formula; system; theory; remark; result
the reaction Al(CH3)3* → Al(CH3)2* + CH3* on Al-terminated RuAl(100) precovered with 3.1 (Cp) per nm²; 1.61 nm² cell; RPBE//rev-vdW-DF2; the barrier may be far too high, as the path may not begin at the reactant's lowest pose; E_TS relative to the gas-phase reactant 2.80 eV
CH₃CH₂I* dissociation to CH₃CHI* + H* on O/Mo(110) with 10.7 O atoms/nm²; 1.12 nm² cell; rev-vdW-DF2; "this method missed its lab check on clean surfaces' barriers; the layer has a lower arrangement that the search missed; the layer rearranges into a higher form than its reference, and a lower one may exist; any barrier to entering the layer is left out; further bonds break past the saddle"; E_TS relative to the gas-phase reactant -0.06 eV
hydrogen loss from adsorbed CH₃CH₂OH (CH₃CH₂OH* → CH₃CH₂O* + H*) on the Ir(111) slab carrying 1.9 preadsorbed C5H4Me groups per nm²; 1.61 nm² cell; rev-vdW-DF2; "this method missed its lab check on clean surfaces' barriers; any barrier to entering the layer is left out"; E_TS relative to the gas-phase reactant 0.00 eV
the reaction SiH3N(CH3)2* → SiH2N(CH3)2* + H* on Si-terminated NiSi2(111) precovered with 5.2 CH2CHCH2 per nm²; 1.15 nm² cell; rev-vdW-DF2; "this method missed its lab check on clean surfaces' barriers; the layer has a lower arrangement that the search missed; the surface itself rearranges; the search may have missed a lower arrangement of the layer; the barrier may be too low, as DFT didn't follow the whole path"; E_TS relative to the gas-phase reactant 1.49 eV
the reaction Ni(iPr-dad)2* → Ni(CH3CH(CH3)NCHCHNC(CH3)CH3)(iPr-dad)* + H* on Al/Ni-terminated NiAl(110) precovered with 0.6 iPr-dad per nm²; 1.64 nm² cell, iPr-dad: 1,4-diisopropyl-1,4-diazabutadiene; optB88-vdW//rev-vdW-DF2; "the same calculation in rev-vdW-DF2 missed its lab check on clean surfaces' barriers; any barrier to entering the layer is left out"; E_TS relative to the gas-phase reactant -0.71 eV
reaction TiCpCl3* → TiCl3* + (Cp)* on Al-terminated γ-TiAl(110) precovered with 7.3 CH3 per nm²; 1.37 nm² cell; optB88-vdW//rev-vdW-DF2; "the same calculation in rev-vdW-DF2 missed its lab check on clean surfaces' barriers; the saddle has no imaginary mode on a rigid slab; the surface itself rearranges; the program warned about an electronic state; counts from the reactant's rearranged layer; a lower path may have been missed; DFT didn't follow the whole path"; E_TS relative to the gas-phase reactant 0.59 eV
reaction ScCp3* → ScCp2* + (Cp)* on Al/Sc-terminated Al3Sc(111) precovered with 6.9 CH3 per nm²; 2.03 nm² cell; optB88-vdW//rev-vdW-DF2; "the same calculation in rev-vdW-DF2 missed its lab check on clean surfaces' barriers; the surface itself rearranges; the layer rearranges into a higher form than its reference, and a lower one may exist; any barrier to entering the layer is left out; only an estimate, as no saddle converged"; E_TS relative to the gas-phase reactant -0.14 eV
CH₃CH₂I* dissociation to CH₃CHI* + H* on O/Ru(0001) with 9.8 O atoms/nm²; 1.02 nm² cell; rev-vdW-DF2; "this method missed its lab check on clean surfaces' barriers; the layer rearranges into a higher form than its reference, and a lower one may exist; any barrier to entering the layer is left out"; E_TS relative to the gas-phase reactant 0.11 eV
reaction SiI₃OCH(CH₂N(CH₃)₂)(CH₃)* → SiI₂OCH(CH₂N(CH₃)₂)(CH₃)* + I* on Ni/Si-terminated NiSi(010) (axes b < a < c); -; optB88-vdW//rev-vdW-DF2; "the same calculation in rev-vdW-DF2 missed its lab check; it probably has a faster way to split"; E_TS relative to the gas-phase reactant -1.69 eV
reaction TiCl₄* → TiCl₃* + Cl* on Al-terminated Al₃Ti(110) precovered with 3.6 CH₃CH(CH₂)CH₃ per nm²; 1.4 nm² cell; RPBE//rev-vdW-DF2; "the layer rearranges into a higher form than its reference, and a lower one may exist; getting through the layer probably has a higher barrier"; E_TS relative to the gas-phase reactant 2.75 eV
the reaction Co(CH2CHCH2)(CO)3* → Co(CH2CHCH)(CO)3* + H* on Si-terminated CoSi2(111) precovered with 6.1 Co per nm²; 1.49 nm² cell; r²SCAN+rVV10//rev-vdW-DF2; "the same calculation in rev-vdW-DF2 missed its lab check on clean surfaces' barriers; may include the slab's own magnetism; further bonds break past the saddle"; E_TS relative to the gas-phase reactant -1.47 eV
reaction NbF₅* → NbF₄* + F* on Si-terminated NbSi₂(101̄2) precovered with 3.3 N(CH₃)₂ per nm²; 1.53 nm² cell; r²SCAN+rVV10//rev-vdW-DF2; "the same calculation in rev-vdW-DF2 missed its lab check on clean surfaces' barriers; the surface itself rearranges; the search may have missed a lower arrangement of the layer; the top lies below the separated reactants or products"; "E_TS relative to the gas-phase reactant -1.26 eV; transition-state energy relative to that on the clean surface, both referenced to the gas phase -0.27 eV"
reaction AlCl₃* → AlCl₂* + Cl* on Al/Rh-terminated RhAl(110) precovered with 5.9 Cl per nm²; 1.01 nm² cell; optB88-vdW//rev-vdW-DF2; "the same calculation in rev-vdW-DF2 missed its lab check on clean surfaces' barriers; the saddle has no imaginary mode on a rigid slab; the layer rearranges into a higher form than its reference, and a lower one may exist; any barrier to entering the layer is left out"; E_TS relative to the gas-phase reactant -0.62 eV
SiH₃Cl(a) → SiH₂Cl(a) + H(a) on Si-terminated t-MoSi₂(112) predosed to a coverage of 6.5 Br atoms/nm²; 1.24 nm² cell; rev-vdW-DF2; "this method missed its lab check on clean surfaces' barriers; the layer has a lower arrangement that the search missed; the barrier may be too high, as the path starts above the reactants' lowest state; the surface itself rearranges; the layer rearranges into a higher form than its reference, and a lower one may exist"; E_TS relative to the gas-phase reactant 0.63 eV
fragmentation of surface-bound SiH₃CH₃ into CH₃ and SiH₃ adsorbates on Si-terminated TaSi₂(101̄2) after preadsorption of 17.7 × 10¹⁴ Ta atoms/cm²; 1.53 nm² cell; optB88-vdW//rev-vdW-DF2; "the same calculation in rev-vdW-DF2 missed its lab check on clean surfaces' barriers; the layer has a lower arrangement that the search missed; the barrier may be too high, as the path starts above the reactants' lowest state"; E_TS relative to the gas-phase reactant -2.01 eV
CuI* decomposition to Cu* + I* over Al-terminated θ-CuAl₂ (001) pre-covered by 15.7 Al nm⁻²; 1.46 nm² cell; RPBE//rev-vdW-DF2; the surface itself rearranges; "E_TS relative to the gas-phase reactant -2.69 eV; transition-state energy relative to that on the clean surface, both referenced to the gas phase -0.56 eV"
reaction Si₃H₈* → SiH₃SiH₂SiH₂* + H* on Ni-terminated δ-Ni₂Si(100) (axes b < a < c) precovered with 5.7 Cl per nm²; 1.05 nm² cell; optB88-vdW//rev-vdW-DF2; the same calculation in rev-vdW-DF2 missed its lab check on clean surfaces' barriers; "E_TS relative to the gas-phase reactant -1.16 eV; transition-state energy relative to that on the clean surface, both referenced to the gas phase 2.03 eV"
AlH(CH₃)₂(ads) → AlH(CH₃)(ads) + CH₃(ads) on IrAl(110) (Al/Ir termination, Al precoverage 3.9 nm⁻²); 1.02 nm² cell; rev-vdW-DF2; "this method missed its lab check on clean surfaces' barriers; the saddle is mainly another motion than the bond's breaking"; E_TS relative to the gas-phase reactant -1.12 eV
(CH₃)₃CNH₂* dissociation to CH₃C(CH₂)(CH₃)NH₂* + H* on F/Rh(111) with 9.9 F atoms/nm²; 1.01 nm² cell; r²SCAN+rVV10//rev-vdW-DF2; "the same calculation in rev-vdW-DF2 missed its lab check on clean surfaces' barriers; any barrier to entering the layer is left out; the slab's lower magnetic state isn't used"; E_TS relative to the gas-phase reactant -2.09 eV
reaction Co(iPr-amd)2* → Co(iPr-amd)* + iPr-amd* on Co/Si-terminated CoSi(100) precovered with 14.1 Si per nm²; 1.56 nm² cell, iPr-amd: N,N'-diisopropylacetamidinate; RPBE//rev-vdW-DF2; "the barrier may be far too high, as the path may not begin at the reactant's lowest pose; the path may rise further; only an estimate, as no saddle converged; may be bound too weakly, as this method favours another spin"; E_TS relative to the gas-phase reactant 0.96 eV
reaction Ti(CH3CH(CH3)O)4* → Ti(CH3CH(CH3)O)3* + CH3CH(CH3)O* on Si-terminated C54-TiSi2(111) precovered with 7.7 CH3 per nm²; 1.82 nm² cell; rev-vdW-DF2; "this method missed its lab check on clean surfaces' barriers; the surface itself rearranges; the layer rearranges into a higher form than its reference, and a lower one may exist; a lower path, on which other bonds change too, may exist"; E_TS relative to the gas-phase reactant 1.99 eV
reaction SiH3N(CH3)2* → N(CH3)2* + SiH3* on Si-terminated MnP-type RhSi(011) (axes b < a < c) precovered with 3.8 N(CH3)2 per nm²; 1.58 nm² cell; RPBE//rev-vdW-DF2; "the layer rearranges into a higher form than its reference, and a lower one may exist; any barrier to entering the layer is left out; only an estimate, as no saddle converged"; E_TS relative to the gas-phase reactant 1.99 eV